Compound	Method	C33 [GPa]	C44 [GPa]	C66 [GPa]
gamma'-molybdenum monocarbide	PBE+D3	489	190	177